compound  symmetry  functional  theoretical band gap [eV]
trigonal Ga₂Al₃InAs₆  P3m1  HSE06 hybrid DFT  1.21